At the r2SCAN level, SrTiO3 in the cubic Pm-3m structure with 12.5% of the Ti atoms replaced by W (2.1×10²¹ cm⁻³) (periodic array of neutral dopants, at the undoped r2SCAN lattice, site symmetry m-3m) (remark: not checked against measurements) shows a mean radius R_1 of the first coordination shell of W of 1.934 Å, a W displacement from the substitutional site of 0.00 Å and a mean nearest-neighbour distance at the substitution site in the pristine host of 1.953 Å.